{"formula": "Zn vacancy near the interface of amorphous Al2O3 on ZnO(11-20)", "case": "ZnO side of interface 1, d = 2.3 Å", "xc": "hybrid DFT (HSE06)", "remark": "one site in one model; a metastable level; this method missed its lab check", "+1/0 trap level above the ZnO valence band edge [eV]": 1.66, "0/-1 trap level above the ZnO valence band edge [eV]": 0.82}